DFT results

Q: What does scalar-relativistic r²SCAN give for an isolated pair of neutral Ca and Hg atoms (lowest electronic state found, head-on collision, by centre-of-mass energy) (remark: not checked against measurements)?
A: The internuclear separation at closest approach for E = 1 eV is 2.478 Å, the internuclear separation at closest approach for E = 3 eV is 2.135 Å, the internuclear separation at closest approach for E = 10 eV is 1.766 Å, the internuclear separation at closest approach for E = 30 eV is 1.443 Å, the internuclear separation at closest approach for E = 100 eV is 1.128 Å and the internuclear separation at closest approach for E = 300 eV is 0.874 Å.

Task: estimate the scalar-relativistic ωB97M-V result for an isolated pair of neutral Ne and Sc atoms (lowest electronic state found, head-on collision, by centre-of-mass energy) (remark: not checked against measurements).
Answer: internuclear separation at closest approach for E = 1000 eV 0.3945 Å and internuclear separation at closest approach for E = 3000 eV 0.241 Å

Task: estimate the scalar-relativistic Hartree-Fock result for an isolated F⁰–Ir⁰ atom pair (head-on impact, CM-frame energies, lowest electronic state obtained) (remark: not checked against measurements).
Answer: internuclear separation at closest approach for E = 1000 eV 0.504 Å and internuclear separation at closest approach for E = 3000 eV 0.3433 Å

Q: What does scalar-relativistic ωB97M-V give for an isolated Sb⁰–Cs⁰ atom pair (head-on impact, CM-frame energies, lowest electronic state obtained) (remark: not checked against measurements)?
A: The internuclear separation at closest approach for E = 1 eV is 2.471 Å, the internuclear separation at closest approach for E = 3 eV is 2.245 Å, the internuclear separation at closest approach for E = 10 eV is 1.950 Å, the internuclear separation at closest approach for E = 30 eV is 1.653 Å, the internuclear separation at closest approach for E = 100 eV is 1.312 Å and the internuclear separation at closest approach for E = 300 eV is 1.022 Å.

Task: estimate the scalar-relativistic PBE0 result for an isolated Cl⁰–Au⁰ atom pair (head-on impact, CM-frame energies, lowest electronic state obtained) (remark: not checked against measurements).
Answer: internuclear separation at closest approach for E = 1000 eV 0.609 Å and internuclear separation at closest approach for E = 3000 eV 0.4279 Å

Q: What does scalar-relativistic LDA give for an isolated He⁰–Re⁰ atom pair (head-on impact, CM-frame energies, lowest electronic state obtained) (remark: not checked against measurements; lacks spin-orbit coupling, which matters here)?
A: The internuclear separation at closest approach for E = 1 eV is 1.827 Å, the internuclear separation at closest approach for E = 3 eV is 1.418 Å, the internuclear separation at closest approach for E = 10 eV is 1.133 Å, the internuclear separation at closest approach for E = 30 eV is 0.904 Å and the internuclear separation at closest approach for E = 100 eV is 0.664 Å.

Task: estimate the scalar-relativistic CCSD(T) result for an isolated pair of neutral Li and Co atoms (lowest electronic state found, head-on collision, by centre-of-mass energy) (remark: not checked against measurements).
Answer: internuclear separation at closest approach for E = 1000 eV 0.2599 Å and internuclear separation at closest approach for E = 3000 eV 0.1512 Å

Q: What does scalar-relativistic ωB97M-V give for an isolated Se⁰–I⁰ atom pair (head-on impact, CM-frame energies, lowest electronic state obtained) (remark: not checked against measurements)?
A: The internuclear separation at closest approach for E = 1000 eV is 0.677 Å and the internuclear separation at closest approach for E = 3000 eV is 0.4762 Å.

Q: What does scalar-relativistic r²SCAN give for an isolated Mn⁰–Xe⁰ atom pair (head-on impact, CM-frame energies, lowest electronic state obtained) (remark: not checked against measurements)?
A: The internuclear separation at closest approach for E = 1 eV is 2.500 Å, the internuclear separation at closest approach for E = 3 eV is 2.104 Å, the internuclear separation at closest approach for E = 10 eV is 1.750 Å, the internuclear separation at closest approach for E = 30 eV is 1.439 Å, the internuclear separation at closest approach for E = 100 eV is 1.127 Å and the internuclear separation at closest approach for E = 300 eV is 0.872 Å.

Task: estimate the scalar-relativistic LDA result for an isolated pair of neutral B and Si atoms (lowest electronic state found, head-on collision, by centre-of-mass energy) (remark: not checked against measurements).
Answer: internuclear separation at closest approach for E = 1 eV 1.365 Å, internuclear separation at closest approach for E = 3 eV 1.302 Å, internuclear separation at closest approach for E = 10 eV 1.154 Å, internuclear separation at closest approach for E = 30 eV 0.921 Å, internuclear separation at closest approach for E = 100 eV 0.643 Å and internuclear separation at closest approach for E = 300 eV 0.4452 Å

Task: estimate the scalar-relativistic PBE0 result for an isolated Ca⁰–Cr⁰ atom pair (head-on impact, CM-frame energies, lowest electronic state obtained) (remark: not checked against measurements).
Answer: internuclear separation at closest approach for E = 1000 eV 0.4888 Å and internuclear separation at closest approach for E = 3000 eV 0.3272 Å

Q: What does scalar-relativistic MP2 give for an isolated Ca⁰–As⁰ atom pair (head-on impact, CM-frame energies, lowest electronic state obtained) (remark: not checked against measurements)?
A: The internuclear separation at closest approach for E = 1000 eV is 0.531 Å and the internuclear separation at closest approach for E = 3000 eV is 0.3623 Å.

Q: What does scalar-relativistic LDA give for an isolated Ru⁰–Pd⁰ atom pair (head-on impact, CM-frame energies, lowest electronic state obtained) (remark: not checked against measurements)?
A: The internuclear separation at closest approach for E = 1000 eV is 0.692 Å and the internuclear separation at closest approach for E = 3000 eV is 0.4938 Å.

Q: What does scalar-relativistic PBE0 give for an isolated F⁰–Sn⁰ atom pair (head-on impact, CM-frame energies, lowest electronic state obtained) (remark: not checked against measurements)?
A: The internuclear separation at closest approach for E = 1 eV is 1.472 Å, the internuclear separation at closest approach for E = 3 eV is 1.426 Å, the internuclear separation at closest approach for E = 10 eV is 1.319 Å, the internuclear separation at closest approach for E = 30 eV is 1.162 Å, the internuclear separation at closest approach for E = 100 eV is 0.934 Å and the internuclear separation at closest approach for E = 300 eV is 0.698 Å.

Q: What does scalar-relativistic LDA give for an isolated Sc⁰–Tc⁰ atom pair (head-on impact, CM-frame energies, lowest electronic state obtained) (remark: not checked against measurements)?
A: The internuclear separation at closest approach for E = 1 eV is 1.492 Å, the internuclear separation at closest approach for E = 3 eV is 1.452 Å, the internuclear separation at closest approach for E = 10 eV is 1.357 Å, the internuclear separation at closest approach for E = 30 eV is 1.211 Å, the internuclear separation at closest approach for E = 100 eV is 0.998 Å and the internuclear separation at closest approach for E = 300 eV is 0.797 Å.

Q: What does scalar-relativistic LDA give for an isolated Li⁰–Al⁰ atom pair (head-on impact, CM-frame energies, lowest electronic state obtained) (remark: not checked against measurements)?
A: The internuclear separation at closest approach for E = 1 eV is 1.728 Å, the internuclear separation at closest approach for E = 3 eV is 1.488 Å, the internuclear separation at closest approach for E = 10 eV is 1.125 Å, the internuclear separation at closest approach for E = 30 eV is 0.825 Å, the internuclear separation at closest approach for E = 100 eV is 0.574 Å and the internuclear separation at closest approach for E = 300 eV is 0.3723 Å.

Q: What does scalar-relativistic LDA give for an isolated As⁰–Pd⁰ atom pair (head-on impact, CM-frame energies, lowest electronic state obtained) (remark: not checked against measurements)?
A: The internuclear separation at closest approach for E = 1 eV is 1.716 Å, the internuclear separation at closest approach for E = 3 eV is 1.655 Å, the internuclear separation at closest approach for E = 10 eV is 1.520 Å, the internuclear separation at closest approach for E = 30 eV is 1.337 Å, the internuclear separation at closest approach for E = 100 eV is 1.103 Å and the internuclear separation at closest approach for E = 300 eV is 0.877 Å.

Q: What does scalar-relativistic LDA give for an isolated pair of neutral Sr and Ru atoms (lowest electronic state found, head-on collision, by centre-of-mass energy) (remark: not checked against measurements)?
A: The internuclear separation at closest approach for E = 1 eV is 1.720 Å, the internuclear separation at closest approach for E = 3 eV is 1.658 Å, the internuclear separation at closest approach for E = 10 eV is 1.528 Å, the internuclear separation at closest approach for E = 30 eV is 1.353 Å, the internuclear separation at closest approach for E = 100 eV is 1.120 Å and the internuclear separation at closest approach for E = 300 eV is 0.902 Å.

Q: What does scalar-relativistic ωB97M-V give for an isolated Ne⁰–Cr⁰ atom pair (head-on impact, CM-frame energies, lowest electronic state obtained) (remark: not checked against measurements)?
A: The internuclear separation at closest approach for E = 1 eV is 1.948 Å, the internuclear separation at closest approach for E = 3 eV is 1.615 Å, the internuclear separation at closest approach for E = 10 eV is 1.337 Å, the internuclear separation at closest approach for E = 30 eV is 1.101 Å, the internuclear separation at closest approach for E = 100 eV is 0.813 Å and the internuclear separation at closest approach for E = 300 eV is 0.586 Å.

Q: What does scalar-relativistic r²SCAN give for an isolated Se⁰–Hg⁰ atom pair (head-on impact, CM-frame energies, lowest electronic state obtained) (remark: not checked against measurements)?
A: The internuclear separation at closest approach for E = 1000 eV is 0.697 Å and the internuclear separation at closest approach for E = 3000 eV is 0.511 Å.

Task: estimate the scalar-relativistic PBE0 result for an isolated Fe⁰–Cu⁰ atom pair (head-on impact, CM-frame energies, lowest electronic state obtained) (remark: not checked against measurements).
Answer: internuclear separation at closest approach for E = 1 eV 1.774 Å, internuclear separation at closest approach for E = 3 eV 1.642 Å, internuclear separation at closest approach for E = 10 eV 1.428 Å, internuclear separation at closest approach for E = 30 eV 1.200 Å, internuclear separation at closest approach for E = 100 eV 0.947 Å and internuclear separation at closest approach for E = 300 eV 0.727 Å

Q: What does scalar-relativistic MP2 give for an isolated pair of neutral Pd and La atoms (lowest electronic state found, head-on collision, by centre-of-mass energy) (remark: not checked against measurements)?
A: The internuclear separation at closest approach for E = 1000 eV is 0.723 Å.

Q: What does scalar-relativistic LDA give for an isolated Ne⁰–Al⁰ atom pair (head-on impact, CM-frame energies, lowest electronic state obtained) (remark: not checked against measurements)?
A: The internuclear separation at closest approach for E = 1000 eV is 0.3336 Å and the internuclear separation at closest approach for E = 3000 eV is 0.2018 Å.

Task: estimate the scalar-relativistic CCSD(T) result for an isolated Y⁰–Pd⁰ atom pair (head-on impact, CM-frame energies, lowest electronic state obtained) (remark: not checked against measurements).
Answer: internuclear separation at closest approach for E = 1000 eV 0.676 Å and internuclear separation at closest approach for E = 3000 eV 0.4783 Å

Task: estimate the scalar-relativistic r²SCAN result for an isolated Mg⁰–P⁰ atom pair (head-on impact, CM-frame energies, lowest electronic state obtained) (remark: not checked against measurements).
Answer: internuclear separation at closest approach for E = 1 eV 1.869 Å, internuclear separation at closest approach for E = 3 eV 1.721 Å, internuclear separation at closest approach for E = 10 eV 1.460 Å, internuclear separation at closest approach for E = 30 eV 1.132 Å, internuclear separation at closest approach for E = 100 eV 0.816 Å and internuclear separation at closest approach for E = 300 eV 0.597 Å

Task: estimate the scalar-relativistic CCSD(T) result for an isolated Kr⁰–Lu⁰ atom pair (head-on impact, CM-frame energies, lowest electronic state obtained) (remark: not checked against measurements).
Answer: internuclear separation at closest approach for E = 1 eV 2.547 Å, internuclear separation at closest approach for E = 3 eV 2.179 Å, internuclear separation at closest approach for E = 10 eV 1.827 Å, internuclear separation at closest approach for E = 30 eV 1.513 Å, internuclear separation at closest approach for E = 100 eV 1.188 Å and internuclear separation at closest approach for E = 300 eV 0.923 Å

Q: What does scalar-relativistic LDA give for an isolated Ni⁰–I⁰ atom pair (head-on impact, CM-frame energies, lowest electronic state obtained) (remark: not checked against measurements)?
A: The internuclear separation at closest approach for E = 1000 eV is 0.628 Å and the internuclear separation at closest approach for E = 3000 eV is 0.4523 Å.

Task: estimate the scalar-relativistic LDA result for an isolated Nb⁰–I⁰ atom pair (head-on impact, CM-frame energies, lowest electronic state obtained) (remark: not checked against measurements).
Answer: internuclear separation at closest approach for E = 1 eV 1.979 Å, internuclear separation at closest approach for E = 3 eV 1.907 Å, internuclear separation at closest approach for E = 10 eV 1.748 Å, internuclear separation at closest approach for E = 30 eV 1.533 Å, internuclear separation at closest approach for E = 100 eV 1.240 Å and internuclear separation at closest approach for E = 300 eV 0.964 Å

Task: estimate the scalar-relativistic LDA result for an isolated O⁰–Kr⁰ atom pair (head-on impact, CM-frame energies, lowest electronic state obtained) (remark: not checked against measurements).
Answer: internuclear separation at closest approach for E = 1000 eV 0.4191 Å and internuclear separation at closest approach for E = 3000 eV 0.2712 Å

Q: What does scalar-relativistic CCSD(T) give for an isolated pair of neutral Na and Te atoms (lowest electronic state found, head-on collision, by centre-of-mass energy) (remark: not checked against measurements)?
A: The internuclear separation at closest approach for E = 1000 eV is 0.517 Å and the internuclear separation at closest approach for E = 3000 eV is 0.346 Å.

Task: estimate the scalar-relativistic MP2 result for an isolated pair of neutral Br and Pb atoms (lowest electronic state found, head-on collision, by centre-of-mass energy) (remark: not checked against measurements; lacks spin-orbit coupling, which matters here).
Answer: internuclear separation at closest approach for E = 1 eV 1.985 Å, internuclear separation at closest approach for E = 3 eV 1.905 Å, internuclear separation at closest approach for E = 10 eV 1.734 Å, internuclear separation at closest approach for E = 30 eV 1.505 Å and internuclear separation at closest approach for E = 100 eV 1.216 Å

Task: estimate the scalar-relativistic r²SCAN result for an isolated pair of neutral Ge and La atoms (lowest electronic state found, head-on collision, by centre-of-mass energy) (remark: not checked against measurements).
Answer: internuclear separation at closest approach for E = 1000 eV 0.666 Å and internuclear separation at closest approach for E = 3000 eV 0.4716 Å